Simulation summary

Formula	Symmetry	Functional	Refractive index (589 nm, 27° from c)	RI at 589 nm (along b)	Refractive index at 589 nm for light polarized at 53° to a
BaBO2(OH)	No. 14	r2SCAN shifted to the HSE06 gap	1.61	1.66	1.67